Calculated properties

YReNi4 (F-43m) was studied in PET-OMat-S (machine-learned potential), where its VRH shear modulus G equals 35.04 GPa, its Young's modulus (Voigt–Reuss–Hill average) equals 97.76 GPa, its elastic constant C11 equals 220.3 GPa, its elastic constant C12 equals 122.5 GPa, its elastic constant C44 equals 27.96 GPa and its Poisson's ratio from the Hill-averaged bulk and shear moduli equals 0.395.

MnP-type VS (-0.8% uniaxial strain along [100]) was studied in DFT-LDA, where its DOS within ~0.2 eV of E_F equals 0.935 states/eV per atom.